With TM, we obtain for monoclinic ZrGa2Al3 in C2/c (remark: doubtful: it includes the strain energy of another functional's geometry) a formation energy of -0.32 eV per atom.
With WC, we obtain for a (100) film of BaInP (about 8 Å thick (on the ordered crystal's own axes)) (remark: doubtful) a N(E) within ~0.2 eV of E_F of 0.343 states/eV per atom.
Calculations on Cd substituting for Au (8-fold site) in Zr4NbAu3 in P4/mmm (1 in 12) with DFT-PBEsol yield a ΔE_sub of 0.86 eV.
Calculations on the point defect V_H^0 in a sheet of LiH2N (supercell of 48 atoms) with DFT-r2SCAN yield a distance between the outermost atomic planes of 3.698 angstrom, an average outward breathing displacement of the defect's nearest neighbours of 0.058 angstrom and a largest atomic shift in the host crystal of 0.818 angstrom.